Computed values

HSE06 + spin-orbit coupling run on Sr2Al2O5 [No. 46], positive charge carriers (holes) finished: Seebeck coefficient (1e+18 cm⁻³ doping, 600 K) = 660 uV/K, Seebeck coefficient (1e+19 cm⁻³ doping, 600 K) = 462 uV/K, Seebeck coefficient (1e+20 cm⁻³ doping, 600 K) = 264 uV/K, Seebeck coefficient (1e+21 cm⁻³ doping, 600 K) = 88 uV/K
r2SCAN run on infinite-layer SrCuO2, 2p core orbital of copper, reference: copper, in space group 225 finished: binding energy relative to the Fermi level = 931.71 eV, XPS chemical shift = -0.99 eV, initial-state contribution to the core-level shift = 0.20 eV, core-hole screening contribution to the binding energy shift = -1.19 eV
r²SCAN+rVV10 run on SrBi2Se4 [No. 166], at T = 600 K finished: force from third-order IFCs as % of that from second-order IFCs at classical thermal displacements = 29, percentage share of four-phonon interactions in the scattering of heat-conducting phonons = 15, coherences' conductivity κC as a percentage of total lattice thermal conductivity = 20
HSE06 run on PbTiO3 [No. 11] finished: optical permittivity ε_opt = 4.71, index of refraction = 2.17, Δn = 0.115, reflectivity below the band gap = 0.136, electronic polarizability volume = 10.1 Å³ per formula unit [measured: PbTiO3 (P4mm): electronic permittivity = 6.25; PbTiO3 (tetragonal, P4mm): refractive index = 2.75 (at 589 nm)]
r²SCAN+rVV10 run on Al4Sb3As [P-43m], at 300 K finished: phonon thermal conductivity = 44 W/m·K, lattice thermal conductivity κ_pure of isotopically pure material = 45 W/m·K, lattice thermal conductivity at a grain size of 100 nm = 13 W/m·K, lattice thermal diffusivity (D_lat) = 32 mm²/s, constant-volume volumetric heat capacity ρc_v = 1.36 MJ/(m³ K), Cv-weighted anharmonic phonon linewidth as % of frequency = 0.27
r2SCAN run on Li2BaSiS4 [No. 121], at T = 300 K finished: a-axis lattice thermal conductivity of a single 100 nm grain = 2.2 W/m·K, intragrain lattice thermal conductivity along b for a grain size of 100 nm = 2.2 W/m·K, κL along c in a single 100 nm grain = 1.9 W/m·K
r²SCAN and HSE06 run on CaHfIrO6 [No. 163] finished: optical permittivity ε_opt = 5.13, lattice contribution to the permittivity ε_latt = 14.8, index of refraction = 2.27, Δn = 0.462, reflectivity below the band gap = 0.150, electronic polarizability volume = 16.6 Å³ per formula unit
r²SCAN + spin-orbit coupling run on Ag8SF6 [R-3], holes (remark: The undoped crystal's own electrons and holes change the coefficient by 10 μV/K or more up to 10¹⁸ per cm³ at 300 K, up to 10²⁰ at 600 K and up to 10²⁰ at 900 K, and the second set's often at heavier doping and lower temperature too. Those values, of which some even have their sign reversed, hang on the gap, and on giving electrons and holes the same relaxation time. r2SCAN usually makes a gap too narrow. HSE06 gives these bands a gap of 1.08 eV) finished: Seebeck coefficient (1e+18 cm⁻³ doping, 600 K) = -157 uV/K, Seebeck coefficient (1e+19 cm⁻³ doping, 600 K) = 74 uV/K, Seebeck coefficient (1e+20 cm⁻³ doping, 600 K) = 340 uV/K, Seebeck coefficient (1e+21 cm⁻³ doping, 600 K) = 162 uV/K
HSE06 run on tetragonal LaVO4 [No. 141] finished: optical permittivity ε_opt = 3.70, index of refraction = 1.92, Δn = 0.194, reflectivity below the band gap = 0.100, electronic polarizability volume = 10.3 Å³ per formula unit
r²SCAN+rVV10 run on SrCaMgP2 [Cmc21], at 600 K finished: phonon thermal conductivity = 1.8 W/m·K, lattice thermal conductivity κ_pure of isotopically pure material = 1.8 W/m·K, lattice thermal conductivity at a grain size of 100 nm = 1.4 W/m·K, lattice thermal diffusivity (D_lat) = 1.1 mm²/s, constant-volume volumetric heat capacity ρc_v = 1.64 MJ/(m³ K), Cv-weighted anharmonic phonon linewidth as % of frequency = 3.5
r2SCAN run on SrRh4Si3 [No. 123] finished: root mean square atomic displacement (Sr, ∥ c, 298 K) = 0.079 Å, rms displacement of Sr perpendicular to c at 298 K = 0.078 Å, root mean square atomic displacement (Rh, ∥ c, 298 K) = 0.076 Å, rms displacement of Rh perpendicular to c at 298 K = 0.062 Å, root mean square atomic displacement (Si, ∥ c, 298 K) = 0.089 Å, rms displacement of Si perpendicular to c at 298 K = 0.069 Å
r2SCAN run on DyCuAl [No. 189] finished: superconducting gap parameter Δ without local 4f moments = 0.075 meV, London penetration depth λL without 4f magnetic moments = 62 nm, SC coherence length (4f electrons treated as nonmagnetic) = 810 nm, γ (with electron-phonon mass enhancement) = 6.2 mJ/(K² mol of formula units), spin-summed Fermi-level DOS = 0.61 per eV per atom, ħω_p = 3.8 eV
HSE06 run on Rb3Er(PO4)2 [No. 164], positive charge carriers (holes) (remark: The holes are so heavy that they may hop rather than move in bands, which the calculation assumes) finished: maximum PF/τ at 300 K = 21 ×10¹⁰ W/(m K² s), maximum PF/τ at 600 K = 23 ×10¹⁰ W/(m K² s), maximum PF/τ at 900 K = 22 ×10¹⁰ W/(m K² s)
r²SCAN+rVV10 run on Mn2PtSe6 [No. 12], at T = 600 K finished: median mean free path of heat-carrying phonons = 35 nm, median group velocity vg of the heat carriers = 2.1 km/s, median lifetime of heat-carrying phonons = 15 ps
r2SCAN run on Tb2GeB2O8 [No. 60], at T = 300 K finished: 50% thermal conductivity accumulation frequency = 59 cm^-1, 90% thermal conductivity accumulation frequency = 253 cm^-1
r²SCAN+U run on Ca4VF10 [C2/m], at 300 K finished: median mean free path of heat-carrying phonons = 8.6 nm, median group velocity vg of the heat carriers = 3.5 km/s, median lifetime of heat-carrying phonons = 2.3 ps
r2SCAN run on KCa(CO3)F [No. 187] finished: distance between the nearest carbon and oxygen atoms = 1.28 Å, distance between the nearest calcium and fluorine atoms = 2.23 Å, distance between the nearest potassium and oxygen atoms = 2.77 Å
r2SCAN run on MgMoO4·H2O [P-1] (remark: without LO-TO splitting) finished: maximum zone-center phonon frequency (no LO-TO splitting) = 3652 cm^-1
r2SCAN run on TlNO2 [P3121] finished: wavenumber ν̃ of the most intense IR line = 1223 cm^-1, intensity of the strongest infrared line = 1101 km/mol, summed IR intensity ΣI_IR = 1980 km/mol, highest polar LO phonon frequency = 1322 cm^-1
r²SCAN+rVV10 run on Cs3SbO3 [No. 198] finished: √⟨u²⟩ per Cartesian component for Cs at 298 K = 0.147 Å, √⟨u²⟩ per Cartesian component for Sb at 298 K = 0.131 Å, √⟨u²⟩ per Cartesian component for O at 298 K = 0.160 Å
HSE06 + spin-orbit coupling run on Ga2Se5 [C2/m], electrons finished: maximum power factor per unit relaxation time (PF/τ) for Seebeck magnitudes ≥ 100 μV/K at 300 K = 5.7 ×10¹⁰ W/(m K² s)
r²SCAN+rVV10 and HSE06 run on K2MnS2 [Ibam] finished: highest polar LO phonon frequency = 330 cm^-1
r²SCAN+U run on Ba3FeO5 [No. 62] finished: distance between the nearest iron and oxygen atoms = 1.77 Å, distance between the nearest barium and oxygen atoms = 2.57 Å
r²SCAN+rVV10 run on TlSbP2S6 [P21], at 300 K finished: 50% thermal conductivity accumulation frequency at 100 nm grain size = 23 cm^-1, 90% thermal conductivity accumulation frequency at 100 nm grain size = 68 cm^-1